* Li3Zn2Be8B3O16 (Pc, monoclinic): r²SCAN MCIA on the germanium (001) substrate for mismatch up to 2% 129 Å², epitaxial strain on Ge(001) (best simple match) 15.3 %